Simulation summary

Ta2V6Fe4Ru12ZnGe7 in F-43m
functional: DFT-r2SCAN
bulk modulus B0: 236 GPa

YMg3AsP2 in Pnma
functional: r²SCAN+rVV10
theoretical electronic band gap: 0.65 eV

MnBe4O5 in Pmn21
functional: r²SCAN+U
magnetic moment: 0.00 μB per atom

SrMo2O6 in P-1, no spin
functional: DFT-r2SCAN
V/N: 13.6 Å^3/atom

ScBi3As4 in Pm
functional: r²SCAN+rVV10
volumetric mass density: 7.95 g/cm³
signed distance to the hull of all other phases (positive above): 118 meV atom⁻¹
atomisation energy per atom: 3.33 eV per atom

Ag3RuCl6 in P-1
functional: r²SCAN+rVV10
remark: the magnetic order is undecided
maximum local moment m_max: 0.72 μ_B
saturation magnetic polarisation Js: 0.00 T
energetic preference for ferromagnetism over the lowest-lying alternative ordering: 0.0 meV per magnetic atom

CoFe4B3(111) surface in I4/mcm
functional: DFT-PBEsol
surface energy σ: 3.31 J m-2

Nb5N6 in P63/mcm
functional: DFT-r2SCAN
bulk modulus B0: 288 GPa

CuPrO3 in Imma
functional: r²SCAN+U
V/N: 11.4 Å^3/atom

NdRu2O5 in Pnma
functional: DFT-r2SCAN
signed distance to the hull of all other phases (positive above): 44 meV atom⁻¹
density of states at the Fermi energy: 0.46 per eV per atom

BiGaCdSe in P63mc, start: HSE06
functional: G0W0 from HSE06 with spin-orbit coupling
G₀W₀ margin of the topological class: 0.60 eV
signed inversion gap at the G0W0 level (negative when bands are inverted): -0.60 eV
lasting inversion energy from one-shot GW: -0.60 eV

AlNi4PSe4 in P-42c
functional: r²SCAN+rVV10
volumetric mass density: 4.97 g/cm³
signed distance to the hull of all other phases (positive above): 285 meV atom⁻¹
atomisation energy per atom: 4.06 eV per atom

Nb2MgO4 in Pnnm
functional: DFT-r2SCAN
volumetric mass density: 5.83 g/cm³
signed distance to the hull of all other phases (positive above): -10 meV atom⁻¹
atomisation energy per atom: 6.46 eV per atom

Co6ZnAl in P4/mmm
functional: DFT-r2SCAN
E_f: -0.10 eV per atom

Ni3Fe2MgSb3 in Imm2, u: 6.2, double counting: fixed, bands: r2scan, kelvin: 600
functional: r²SCAN+DMFT at 600 K with U = 6.2 eV and a fixed double counting
percentage of magnetic-ion-derived states at the poorer edge of the DMFT gap Eg, reported as 0 if Eg is zero or set by a wide band: 0.00 %

YCrMoN4 in Pmc21
functional: DFT-r2SCAN
V/N: 12.7 Å^3/atom